SevenNet-0 (machine-learned potential) gives TlAu2Sb [Pm] a minimum optical phonon frequency ω_min at the Γ point (imaginary modes negative) of 27.66 1/cm.
r²SCAN predicts that PbSi5 [C2/m] has a minimum optical phonon frequency ω_min at the Γ point (imaginary modes negative) of 41.32 1/cm.